{"formula": "RhPd7", "sg": "Fm-3m, No. 225", "case": "Cu-for-Rh substitution (Cu_Rh), 1 in every 4 substituted", "xc": "HSEsol", "remark": "doubtful", "total magnetic moment per cell [Bohr magnetons]": 18.28}
{"formula": "calcium tin oxide", "sg": "R-3, No. 148", "case": "Ru-for-Sn substitution (Ru_Sn), 1 in every 8 substituted", "xc": "DFT (r2SCAN)", "total magnetic moment per cell [Bohr magnetons]": 2}
{"formula": "Mg2Cd3Te5", "sg": "Cm, No. 8", "case": "Mn-for-Cd substitution (Mn_Cd) (site 1 of 3), 1 in every 9 substituted", "xc": "DFT (r2SCAN)", "total magnetic moment per cell [Bohr magnetons]": 5.001, "highest spin moment of any atom [Bohr magnetons]": 4.394}
{"formula": "NaInGe2O6", "sg": "C2/c, No. 15", "case": "N-for-O substitution (N_O) (2-fold site), 1 in every 24 substituted", "xc": "DFT (LDA)", "total magnetic moment per cell [Bohr magnetons]": 1, "highest spin moment of any atom [Bohr magnetons]": 0.865}
{"formula": "K3LiIrO4", "sg": "C2/c", "case": "neutral Li vacancy, 36-atom cell", "xc": "r2SCAN+D3(BJ)-ATM", "total magnetic moment per cell [Bohr magnetons]": 11, "highest spin moment of any atom [Bohr magnetons]": 1.367}
{"formula": "MgCdSTe", "sg": "R3m, No. 160", "case": "Mn-for-Cd substitution (Mn_Cd) (next to 1 S and 3 Te), 1 in every 8 substituted", "xc": "WC", "total magnetic moment per cell [Bohr magnetons]": 5, "highest spin moment of any atom [Bohr magnetons]": 4.525}
{"formula": "orthorhombic SiP2", "sg": "Pnma", "case": "Ge substituting for P (site 1 of 4), 1 in 32", "xc": "r2SCAN+rVV10", "total magnetic moment per cell [Bohr magnetons]": 1, "highest spin moment of any atom [Bohr magnetons]": 0.245}
{"formula": "Al4AsSb3", "sg": "P3m1, No. 156", "case": "neutral Sb vacancy (V_Sb) (site 2 of 3), 72-atom supercell", "xc": "DFT (r2SCAN)", "remark": "doubtful: the moment doesn't fit the electron count, so bands are partly filled on this k-mesh", "total magnetic moment per cell [Bohr magnetons]": 0.500, "highest spin moment of any atom [Bohr magnetons]": 0.059}